At the DFT (r2SCAN) level, holmium orthovanadate (HoVO4) (I41/a) shows an electron density of states mass of 3.5 m_e, an effective density of conduction states at 300 K of 1.6e+20 per cm³, a distance to the next conduction band of 0.00 eV, a hole mass of 3.0 m_e, a hole density of states mass of 5.8 m_e and an effective density of valence states at 300 K of 3.5e+20 per cm³.
According to r2SCAN+U, Zn2CoTeO6 (C2/c) has an electron density of states mass of 0.31 m_e, an effective density of conduction states at 300 K of 4.3e+18 per cm³, a distance to the next conduction band of its spin of 1.51 eV, a hole mass of 30 m_e, a hole density of states mass of 20 m_e and an effective density of valence states at 300 K of 2.2e+21 per cm³.
According to DFT (r2SCAN), As1 C1 Li2 O7 V1 (P21/m) has an electron density of states mass of 15 m_e, an effective density of conduction states at 300 K of 1.4e+21 per cm³, a distance to the next conduction band of its spin of 0.00 eV, a hole mass of 5.8 m_e, a hole density of states mass of 8.8 m_e and an effective density of valence states at 300 K of 6.5e+20 per cm³.
According to r2SCAN+rVV10, Br6 In1 Sn1 Tl1 (P312) has an electron density of states mass of 1.2 m_e, an effective density of conduction states at 300 K of 3.3e+19 per cm³, a distance to the next conduction band of 1.47 eV, a hole mass of 4.2 m_e, a hole density of states mass of 4.3 m_e and an effective density of valence states at 300 K of 2.2e+20 per cm³.
According to DFT (r2SCAN), epsilon-bismuth(III) oxide has an electron density of states mass of 0.62 m_e, an effective density of conduction states at 300 K of 1.2e+19 per cm³, a distance to the next conduction band of 0.15 eV, a hole mass of 1.3 m_e, a hole density of states mass of 1.5 m_e and an effective density of valence states at 300 K of 4.5e+19 per cm³.
According to r2SCAN+rVV10, C9H16B9NO (P-1) has an electron density of states mass of 8.6 m_e, an effective density of conduction states at 300 K of 6.3e+20 per cm³, a distance to the next conduction band of 0.03 eV, a hole mass of 31 m_e, a hole density of states mass of 18 m_e and an effective density of valence states at 300 K of 1.9e+21 per cm³.
According to DFT (r2SCAN), C1 La2 N2 O4 Si1 (P-1) has an electron density of states mass of 11 m_e, an effective density of conduction states at 300 K of 9.8e+20 per cm³, a distance to the next conduction band of 0.00 eV, a hole mass of 1.6 m_e, a hole density of states mass of 3.5 m_e and an effective density of valence states at 300 K of 1.7e+20 per cm³.
At the r2SCAN+rVV10 level, NaCaSb (P-62m) shows an electron density of states mass of 0.61 m_e, an effective density of conduction states at 300 K of 1.2e+19 per cm³, a distance to the next conduction band of 0.00 eV, a hole mass of 0.54 m_e, a hole density of states mass of 0.83 m_e and an effective density of valence states at 300 K of 1.9e+19 per cm³.